{"formula": "MoO2Cl2/Ag(111), clean surface", "case": "coverage 0.87 per nm², intact", "xc": "r2SCAN+rVV10", "shortest bond from adsorbate Mo to surface Ag [Å]": 2.85, "shortest bond from adsorbate Cl to surface Ag [Å]": 2.71, "shortest bond from adsorbate O to surface Ag [Å]": 2.38, "largest change in Mo-Cl bond length on adsorption [Å]": 0.344, "largest change in Mo-O bond length on adsorption [Å]": 0.049}